Simulation summary

1. SrCoAsO6(11-20) surface (No. 149), 7.3 Å film: hybrid DFT (HSE06) CBM depth below vacuum 5.68 eV
2. MnO2 (Fd-3m), (001) surface, 6.0 Å film: DFT (r2SCAN) (remark: not the ground state) CBM depth below vacuum 5.32 eV; vs experiment: MnO2 (β, P42/mnm): electron affinity = 5.29 eV (pyrolytic, high vacuum after heat treatment)
3. Pb2CdSeTe2(11-20) surface (No. 156), 8.7 Å film: HISS CBM depth below vacuum 3.72 eV
4. BaIn2Te4(100) surface (No. 97), 12.7 Å film: DFT (PBEsol) CBM depth below vacuum 4.20 eV
5. Ba7Sb4O (C2/m), (001) surface, 9.7 Å film: HLE16 CBM depth below vacuum 1.51 eV
6. ordered Hg0.6Zn0.4Te(100) surface (No. 5), 20.0 Å film: r2SCAN+D3(BJ) CBM depth below vacuum 4.44 eV
7. SrS2O6, S-site Cl (Cl_S) in a sheet, 25% Cl: HLE16 (remark: doubtful) CBM depth below vacuum 7.12 eV
8. BaSrMgAs2(110) surface (No. 36), 13.1 Å film: MS1 CBM depth below vacuum 1.63 eV
9. MgPb3S3Se(010) surface (No. 8), 10.2 Å film: DFT (PBEsol) CBM depth below vacuum 4.00 eV
10. AgOF(010) surface (No. 12), 4.8 Å film: HISS (remark: doubtful: the cells may be in different spin or electronic states, so their differences needn't come from the stated change) CBM depth below vacuum 5.86 eV
11. Fr2TeS2(110) surface (No. 36), 6.4 Å film: DFT (r2SCAN) CBM depth below vacuum 1.34 eV
12. SrAc2S2H4(100) surface (No. 139), 6.2 Å film: HSEsol CBM depth below vacuum 2.64 eV
13. SrMgGe(001) surface (No. 62), 4.2 Å film: DFT (PBEsol) CBM depth below vacuum 2.09 eV
14. GeSi2 (I41/amd), (101) surface, 15.2 Å film, hydrogen-capped: DFT (r2SCAN) CBM depth below vacuum 3.57 eV
15. geikielite (MgTiO3), (10-11) facet, 8.3 Å film: hybrid DFT (HSE06) CBM depth below vacuum 2.12 eV
16. Pd2Se3 (No. 63), two-dimensional crystal, 2 layers: DFT-LDA CBM depth below vacuum 4.69 eV